Task: estimate the r2SCAN, for the best-conducting or the mean polarisation result for TaAu$_{4}$ (I4/mmm) (remark: above a zero of ε1 at 2.67 eV that is too damped to count).
Answer: energy of the lowest plasmon for the best-conducting or the mean polarisation 11.56 eV

Task: estimate the r2SCAN+rVV10 result for Na$_{2}$Tl$_{3}$Bi (C2/m).
Answer: bulk modulus 30 GPa

Q: What does r2SCAN+rVV10 give for antiperovskite La$_{3}$PbC?
A: The bulk modulus is 66 GPa.

Q: What does r2SCAN give for Ag$_{5}$In$_{2}$Cl$_{12}$ (C2/m)?
A: The density is 4.25 g/cm³, the energy above competing phases is 26 meV/atom, the cohesive energy is 2.76 eV/atom and the states at Fermi level is 0.09 per eV per atom.

Task: estimate the r2SCAN+rVV10 result for CaRhBi (Pnma).
Answer: density 8.55 g/cm³, energy above competing phases 24 meV/atom, cohesive energy 4.18 eV/atom and states at Fermi level 0.50 per eV per atom

Q: What does r2SCAN give for HfNbP (P$\bar{6}$2m)?
A: The bulk modulus is 185 GPa.

Task: estimate the r2SCAN result for YCu$_{2}$Te$_{3}$ (C2/m).
Answer: net moment 0.0 μB per atom

Q: What does r2SCAN, for the best-conducting or the mean polarisation give for spinel copper thiochromite (remark: above a zero of ε1 at 1.01 eV that is too damped to count)?
A: The energy of the lowest plasmon for the best-conducting or the mean polarisation is 22.12 eV.

Task: estimate the strained cells' levels (r2SCAN, without spin-orbit coupling) result for BiGeTe$_{3}$ (P$\bar{3}$1m).
Answer: holes' deformation potential 4.1 eV

Task: estimate the AMSET without the carriers' screening of phonons (r2SCAN's bands fitted to HSE06's, with spin-orbit coupling) result for tetragonal lithium metaborate.
Answer: mobility of electrons at 900 K by AMSET 10 cm²/(V s), peak power factor with electrons at 900 K by AMSET 2.4 μW/(cm K²), Seebeck coefficient with 10¹⁹ electrons per cm³ at 900 K by AMSET -311 μV/K, peak figure of merit with electrons at 900 K for an assumed lattice 0.18, mobility of electrons at 900 K by AMSET along the second-best axis 9 cm²/(V s) and rate at which polar phonons scatter electrons in the pure crystal at 900 K 314.0 per ps

Q: What does an index that was given by hand give for ZrTiN$_{2}$ (R$\bar{3}$m) (gap: HSE06) (remark: with an index that was given by hand)?
A: The mask's difference in best focus between two pitches is 13.6 nm, the thickness for an optical density of 3 at 193 nm is 58 nm, the contrast of the mask's dense lines is 98.8 %, the film's refractive index n at 193 nm is 3.60 and the film's extinction coefficient k at 193 nm is 1.68.

Task: estimate the r2SCAN+rVV10 result for CuIn$_{2}$PSe$_{2}$ (I$\bar{4}$m2).
Answer: lattice thermal conductivity in its best direction at 300 K by the Boltzmann equation in r2SCAN 10.35 W/(m K)

Task: estimate the r2SCAN result for Ag2BeSnTe4 (I-42m).
Answer: free path beyond which half of the heat is carried at 300 K by the Boltzmann equation in r2SCAN 58.2 nm and share of the heat-carrying phonons' scattering that is by four-phonon collisions at 300 K by the Boltzmann equation in r2SCAN 23.6 %

Task: estimate the HSE06 result for SrGe$_{4}$O$_{9}$ (P321).
Answer: free path beyond which half of the heat is carried at 300 K by the Boltzmann equation in HSE06 3.7 nm and share of the heat-carrying phonons' scattering that is by four-phonon collisions at 300 K by the Boltzmann equation in HSE06 10.4 %

Q: What does r2SCAN+rVV10 give for HgZnS2 (R3m)?
A: The energy of formation is -0.6 eV per atom.

Task: estimate the Boltzmann equation in the hybrid HSE06 result for ScCrO3 (Pnma) (temperature: 300).
Answer: mean width of the phonons, as a share of their frequency, at 300 K by the Boltzmann equation in HSE06 2.41 % and share of the lattice thermal conductivity that is tunnelling between modes at 300 K by the Boltzmann equation in HSE06 12.14 %

Q: What does r2SCAN with the coupling to phonons give for SrCu4Si3 (P4/mmm) (spin-orbit: if heavy)?
A: The Sommerfeld coefficient γ in r2SCAN, with any correction for spin-orbit coupling is 9.92 mJ/(mol K²).

Q: What does r2SCAN give for Ti$_{3}$InC$_{4}$ (Pm$\bar{3}$m)?
A: The volume is 11 Å³ per atom.

Task: estimate the r2SCAN result for Hf$_{6}$FeGa$_{2}$ (P$\bar{6}$2m).
Answer: density 12.19 g/cm³, energy above competing phases 33 meV/atom, cohesive energy 5.71 eV/atom and states at Fermi level 1.00 per eV per atom

Task: estimate the HSE06 with spin-orbit coupling result for barium squarate (I4/mcm).
Answer: excess of the least direct gap over the band gap by HSE06 with spin-orbit coupling 0.11 eV and narrowing of HSE06's band gap by spin-orbit coupling 0.00 eV

Task: estimate the PBEsol, for the best-conducting or the mean polarisation result for V$_{3}$Sn (Cmcm) (wavelength: 555, thickness: 200) (remark: above a zero of ε1 at 0.86 eV that is too damped to count).
Answer: energy of the lowest plasmon for the best-conducting or the mean polarisation 18.84 eV

Q: What does GW (G0W0 from r2SCAN) give for Sr$_{7}$HfN$_{6}$ (Pbcn) (start: r²SCAN)?
A: The calculated band gap is 2.1 eV.

Q: What does MPB, on r2SCAN+rVV10 with the gap of HSE06 give for wolframite-type scandium tantalate?
A: The least pitch of two waveguides at 450 nm is 694 nm.

Q: What does r2SCAN+rVV10, without spin-orbit coupling, over all directions give for RaIn$_{2}$P$_{2}$ (P6$_{3}$/mmc)?
A: The mean electron mass is 0.07 electron masses.